Q: What does PBE0-D3(BJ)//ωB97X-D3(BJ) give for the gas-phase dissociation AlMe2(NMe3) → AlMe(NMe3) + CH3 (remark: not checked against measurements)?
A: The BDE at 0 K is 2.39 eV.